{"formula": "hexafluoroacetylacetone (enol) adsorbed on amorphous SiO2 with 4.1 Si-CH3 per nm²", "case": "molecular adsorbate, areal density 0.69 nm⁻²", "xc": "r2SCAN+rVV10", "remark": "one small patch, and a learned potential made the glass; at best metastable, as a reacted form is lower in r2SCAN+rVV10", "deformation energy of the surface [eV]": 0.07, "deformation energy of the adsorbate [eV]": 0.07, "interaction energy of the deformed adsorbate and surface [eV]": -0.86, "nonlocal dispersion term of the adsorption energy [eV]": -0.67}